Computed values

[PET-MAD-S 1.6 (machine-learned potential)] Ti2Ir2SiGe (P-6m2) (remark: doubtful: the cell and its end members may not have kept one structure): E_mix (ref. TiIrGe and TiIrSi, both P6̄m2) = 7.825 meV atom⁻¹